DFT results

## Fm$\bar{3}$m Ag(110)/C2/c LiTa$_3$O$_8$(110) stack
r²SCAN+rVV10 results
minimum distance across the interface d$_{min}$: 2.33 Å
interfacial dipole shift: -1.19 eV

## crystalline HfTi on amorphous Al2O3 with 4.5 O/nm² between them
r²SCAN with HSE06 band edges results
remark: a learned potential made the glass; doubtful
Φ$_{Bp}$: 4.743 eV